Sr2PdAgP2 (P-6m2) by PET-OMat-S (machine-learned potential) => elastic constant C44 26.92 GPa, Poisson's ratio (Hill average) 0.300, longitudinal speed of sound in a polycrystal 4.311 km/s, transverse speed of sound in a polycrystal 2.303 km/s, elastic Debye temperature 268.9 K
ordered MgS0.25Te0.75 (P3m1, no. 156) by PET-OMat-S (machine-learned potential) => elastic constant C44 10.45 GPa, Poisson's ratio (Hill average) 0.353, longitudinal speed of sound in a polycrystal 3.957 km/s, transverse speed of sound in a polycrystal 1.886 km/s, elastic Debye temperature 200.2 K
Ba4CaSe5 (I4/mmm) by PET-OMat-S+D3(BJ) (machine-learned potential) => elastic constant C44 15.36 GPa, Poisson's ratio (Hill average) 0.258, longitudinal speed of sound in a polycrystal 3.842 km/s, transverse speed of sound in a polycrystal 2.195 km/s, elastic Debye temperature 223.8 K
GeO2 (I41/amd) by PET-OMAD-S (machine-learned potential) => elastic constant C44 85.96 GPa, Poisson's ratio (Hill average) 0.285, longitudinal speed of sound in a polycrystal 7.298 km/s, transverse speed of sound in a polycrystal 4.003 km/s, elastic Debye temperature 607.1 K [measured: GeO2 (amorphous): Poisson's ratio = 0.21, longitudinal speed of sound = 3.61 km/s (290 K), transverse speed of sound = 2.21 km/s (290 K), Debye temperature = 307 K (from elastic constants, sound velocities)]
SrCu2S2 (strontium copper sulfide) (I4/mmm, no. 139) by PET-MAD-S 1.6 (machine-learned potential) => elastic constant C44 22.51 GPa, Poisson's ratio (Hill average) 0.300, longitudinal speed of sound in a polycrystal 4.841 km/s, transverse speed of sound in a polycrystal 2.590 km/s, elastic Debye temperature 329.9 K
Mn3Co4Ge (manganese cobalt germanide) (I4/mmm, no. 139) by PET-OMat-S (machine-learned potential) => elastic constant C44 130.2 GPa, Poisson's ratio (Hill average) 0.304, longitudinal speed of sound in a polycrystal 6.371 km/s, transverse speed of sound in a polycrystal 3.383 km/s, elastic Debye temperature 497.2 K
ISbSr2 (R-3m, no. 166) by PET-OMAD-S (machine-learned potential) => elastic constant C44 14.09 GPa, Poisson's ratio (Hill average) 0.235, longitudinal speed of sound in a polycrystal 2.913 km/s, transverse speed of sound in a polycrystal 1.714 km/s, elastic Debye temperature 167.9 K
NaO2Rb5Te (P4/mmm, no. 123) by DFT (PBEsol) => elastic constant C44 5.20 GPa, Poisson's ratio (Hill average) 0.328, longitudinal speed of sound in a polycrystal 2.965 km/s, transverse speed of sound in a polycrystal 1.499 km/s, elastic Debye temperature 153.4 K